ωB97M-V//ωB97X-D3(BJ) predicts that gaseous LuBr (name: lutetium monobromide) has a Lu 6s character of the vertically ionized orbital of 83 %, a Br 4p character of the vertically ionized orbital of 5 %, a Lu 5d character of the vertically ionized orbital of 4 %, an ionized-orbital character not attributable to occupied free-atom shells (vertical ionization) of 6 % and an RMS radius of the vertically ionized orbital of 2.1 Å.